Calculated properties

Task: estimate the PBEsol on HSE06 geometries result for Ni on Zn's site in wurtzite ZnO (P63mc) (charge +1, spin 3/2, about C3v symmetry, nucleus: Zn with 4 O at 1.95 to 2.03 Å, 3.25 Å from the atom with the most spin, mean of 6 alike) (remark: the isotropic part lacks core polarization).
Answer: a<sub>iso</sub>(⁶⁷Zn) -0.78 MHz and b(⁶⁷Zn) (hyperfine convention A∥ = a + 2b) 0.39 MHz